{"compound": "monoclinic HfO2", "system": "vacancy–Si complex (Vac_Hf–Si_Hf)", "method": "PBE0", "remark": "the host may rearrange around Si_Hf–v_Hf(0); Si_Hf–v_Hf can rearrange into a lower defect; the host may rearrange around v_Hf(0)", "pairing energy (energy released on pairing) for (Si_Hf–Vac_Hf)^0 formed from Si_Hf^0 + Vac_Hf^0 [eV]": 1.03}